Computed values

With r2SCAN meta-GGA, we obtain for cubic Ru (Fm-3m) (under uniaxial compression along [100], all other stress components relaxed) (remark: run without spin, though a magnetic state lies lower at the highest stress) a lowest phonon frequency at 8% compressive strain (small-supercell wavevectors, translational modes excluded, negative if imaginary) of 1.11 THz.
Calculations on tetragonal SiO2 (P41212) (low cristobalite, [110] uniaxial tensile loading, transverse and shear stresses relaxed) with r2SCAN meta-GGA (remark: the structure may change to another form before the highest stress; past the first instability in r2SCAN) yield a lowest phonon frequency at 15.6% tensile strain (small-supercell wavevectors, translational modes excluded, negative if imaginary) of -2.53 THz, a lowest phonon frequency at 27.5% tensile strain (small-supercell wavevectors, translational modes excluded, negative if imaginary) of -2.93 THz and a lowest phonon frequency at 52.5% tensile strain (small-supercell wavevectors, translational modes excluded, negative if imaginary) of -6.33 THz.
With r2SCAN meta-GGA, we obtain for tetragonal SnO2 (P42/mnm) (rutile-type structure, shear on (110) along [001], other stresses relaxed) a lowest phonon frequency at 24.5% shear strain (small-supercell wavevectors, translational modes excluded, negative if imaginary) of 1.56 THz.